Calculated properties

[HSE06 + Boltzmann transport with a constant relaxation time] Y2MgGe2 (P4/mbm), relaxed using the r2SCAN functional (remark: the same calculation in r2SCAN missed its lab check on Hall coefficients for a constant mean free path): low-field Hall coefficient R0 for H ∥ a at T = 295 K = -2.50 ×10⁻¹⁰ m³/C, low-field ordinary RH (295 K, H ∥ c) = 19.1 ×10⁻¹⁰ m³/C, directionally averaged low-field Hall coefficient R0 at T = 295 K = 4.69 ×10⁻¹⁰ m³/C
[harmonic transition-state theory on rev-vdW-DF2] elementary step CH2CH* + O* → C2H2* + OH* on Co(0001) (remark: this method missed its lab check on barriers): log10 k_fwd (s⁻¹ per site, unit coverages) at 200 °C = 4.8, log10 k_fwd (s⁻¹ per site, unit coverages) at 300 °C = 6.3, log10 k_fwd (s⁻¹ per site, unit coverages) at 400 °C = 7.3, log₁₀(k_−1/s⁻¹), reverse step, per site with θ = 1 for each reacting adsorbate, T = 300 °C = 2.2
[ωB97M-V/SMD//B3LYP-D4 with no outer waters] aqueous [Ga(C4H3O6)(H2O)3], octahedral, singlet, ligand bound by 1 alcohol O and 2 carboxyl O, protonated at alcohol O; ligand, in any protonation state: L-tartrate: partial charge on Ga from IAO population analysis = 1.31 e, intrinsic atomic orbital charge on the L-tartrate ligand = -2.00 e, IAO group charge averaged over the water ligands = 0.23 e, partial charge on the most positive H atom from intrinsic atomic orbital analysis = 0.451 e
[transition-state theory on HSE06-D3(BJ)//r2SCAN+rVV10] β-Si3N4(0001) terminated with 6.0 NH2 and 6.0 NH groups per nm², reaction N-GaEt2* + NH3 → N-GaEt(NH2)* + C2H6 (co-reactant's ligand exchange; following N-H* + GaEt3 → N-GaEt2* + C2H6; the grafted Ga is bonded to one N and one NH2 of the surface), cell cross-section 1.50 nm² parallel to the surface (remark: r2SCAN+rVV10 missed its lab check on barriers): log10 of the number of barrier crossings per second per free site from the gas at 1 Torr, 100 °C = -11.5, log10 of the number of barrier crossings per second per free site from the gas at 1 Torr, 200 °C = -8.3, log10 of the number of barrier crossings per second per free site from the gas at 1 Torr, 300 °C = -6.2, log10 of the number of barrier crossings per second per free site from the gas at 1 Torr, 400 °C = -4.6, log10 of the rate coefficient in s⁻¹ for crossing the barrier out of the adsorbed state at 100 °C = -6.9, log10 of the rate coefficient in s⁻¹ for crossing the barrier out of the adsorbed state at 200 °C = -2.7
[HSE06 on r2SCAN geometries] amorphous InGaZnO4 (cooled at 270 K/ps), O atom (bonded to 2 In and 1 Ga; to 3 In and 1 Ga without the defect; 2.87 Å from the defect) at an O vacancy holding one H (charge +1; as H on metal; the missing O was bonded to 1 In and 3 Zn; nearest metals Zn at 1.9 Å, Zn at 2.3 Å, In at 2.6 Å, Zn at 2.9 Å and Ga at 3.2 Å) (remark: such values missed their lab check; a learned potential made the glass; includes a lasting rearrangement of the glass): oxygen-17 quadrupolar coupling C_Q = 5.79 MHz
[HSE06] diamond cubic Si (Fd-3m), Cu on Si's site, charge 0, spin 1/2, about Cs symmetry, nucleus: Si with 3 Si at 2.32 to 2.39 Å and 1 Cu at 2.33 Å, 3.67 Å from the atom with the most spin (remark: not the lowest state that a search found; not HSE06's ground state; may be spin-contaminated; sensitive to the k-mesh): atomic spin population (Voronoi partitioning) = -0.141 electrons, l = 0 projected spin population in the atom's PAW sphere = -0.012 electrons, local p-channel spin population (PAW-sphere projection) = -0.064 electrons, d-orbital spin population in the atom's PAW sphere = 0.004 electrons
[PBEsol ΔSCF on r2SCAN+rVV10 geometries] bare RuAl(110), Cl atom (bonded to Mo, and to 2 Ru of the surface; one of 2 alike) of intact adsorbed MoOCl4, coverage 1.00 per nm² (remark: its lab check passed, but had no case like this; at best metastable, as a reacted form is lower): BE(Cl 2p3/2) relative to the Fermi edge with single-line experimental calibration = 198.99 eV
[HSE06] monoclinic zirconia (P2_1/c), Cu replacing Zr (Cu_Zr), minimum-energy configuration at every charge state (remark: not checked against measurements): relaxation volume (charge state -3, electron reservoir at the VBM) = 7.1 Å³, relaxation volume at charge -3, Fermi level at the bottom of the conduction band = 8.8 Å³, dE_f/dε_∥ ((001) biaxial strain, tension positive, charge state -3, EF = E_VBM) = -245 meV/%, strain derivative of the defect formation energy under uniaxial tension along [100], charge state -3, Fermi level at the VBM = -141 meV/%
[r2SCAN] amorphous In-Ga-Zn oxide (In:Ga:Zn = 1:1:2), Ga atom (bonded to 4 O; 3.95 Å from the defect) at an O vacancy holding one H (charge +1; as H on metal; the missing O was bonded to 2 Ga and 1 Zn; nearest metals Ga at 1.8 Å, Ga at 2.1 Å, Ga at 3.2 Å, Zn at 3.4 Å and Zn at 3.4 Å) (remark: such values missed their lab check; a learned potential made the glass; includes a lasting rearrangement of the glass): quadrupole interaction constant C_Q of the ⁷¹Ga nucleus = -24.8 MHz, η (EFG) = 0.50
[r2SCAN-D4/SMD//B3LYP-D4] the aqueous cleavage of the Sb-O bond of Sb(OH)2-OSb(OH)2 (a cluster model of the native oxide of a III-V compound of Sb) by H3PO4, 3 further explicit waters, etchant at 1 mol/L, an alternative to the lowest path found, associative path (remark: this method missed its lab check; rough, as a constrained structure stands in for a saddle): effective activation Gibbs energy at 25 °C (maximum rise above the lowest preceding minimum, reactants included) = 20.1 kJ/mol
[ωB97X-D3(BJ)] the gas-phase oxidative addition Pt(CH3)2(CO) + H2 → PtH2(CH3)2(CO) (remark: a species has a lower, rearranged form; a species is a high-lying triplet, not what would really form): Hirshfeld (stockholder) charge of platinum in the product = 0.31 e
[LC-ωPBE-D3(BJ)/SMD//B3LYP-D4] Si-H bond oxidation by aqueous HO2⁻ (SiGe cluster model Si(GeH3)3-H), 3 extra explicit H2O, [etchant] = 1 M, multistep oxidation pathway (remark: this method missed its lab check; the change with temperature is unreliable): log10 of the Eyring rate constant per bond (s⁻¹) at 80 °C and 1 M etchant = -6.4